DFT results

| Formula | Symmetry | System | Method | Theoretical E$_g$ [eV] |
|---|---|---|---|---|
| tetragonal copper tungsten selenide | P$\bar{4}$2m, no. 111 | - | DD-RSH-CAM | 1.92 |
| YAgS2 | P3m1 | (11-20) surface, 10.0 Å film | HSE06 hybrid DFT | 3.16 |
| W2AlGe3 | Amm2 | - | HSE06 hybrid DFT | 0.00 |
| rhombohedral InZn$_2$Ba$_4$ | R$\bar{3}$m, no. 166 | - | r2SCAN meta-GGA | 0.00 |
| monoclinic Hf$_2$N$_2$O | C2/m, no. 12 | - | HSEsol | 3.04 |
| trigonal PdCo$_5$(10$\bar{1}$0) surface | P$\bar{3}$m1, no. 164 | 6.6 Å film | r2SCAN meta-GGA | 0.00 |
| trigonal TiZrHfSe$_6$ | P312, no. 149 | - | rev-vdW-DF2 | 0.00 |
| NbNi3 | R-3m | (0001) surface, 12.8 Å film | r2SCAN+rVV10 | 0.00 |
| tetragonal AlAuNb(100) surface | I4mm, no. 107 | 8.9 Å film | HSE06 hybrid DFT | 0.00 |
| cubic AuRhMg$_2$ | Fm$\bar{3}$m, no. 225 | - | DFT (PBEsol) | 0.00 |
| tetragonal Ru$_2$Ti$_3$(110) surface | P4/mmm, no. 123 | 8.6 Å film | HSE12 | 0.00 |
| tetragonal Li$_6$S$_2$Se(101) surface | I4/mmm, no. 139 | 11.9 Å film | HSE06 hybrid DFT | 4.35 |